Simulation summary

| Compound | Space group | System | Method | Result |
|---|---|---|---|---|
| Mg2Ti2O5Cl2 | I4/mmm | - | r2SCAN+rVV10 | net spin moment 0.0 μB per atom |
| Ga(IO3)3 | P63 | (10-10) surface | r2SCAN meta-GGA | valence band maximum below the vacuum level 7.8 eV |